Computed values

Crystal & System & Theory & Remark & Average ICOHP of the Cl-Ti bonds for added Cl coordinated to 1 Ti [eV] & Mean BO(Cl–Ti) by ICOBI, added Cl bonded to 1 Ti \\
\hline
hydroxylated anatase TiO$_{2}$(001) surface bearing 4.7 terminal OH/nm², after 4.7 OH/nm² were substituted by Cl & surface area of 1.28 nm² per cell & r²SCAN+rVV10 & from a provisional projection & -4.87 & 1.04 \\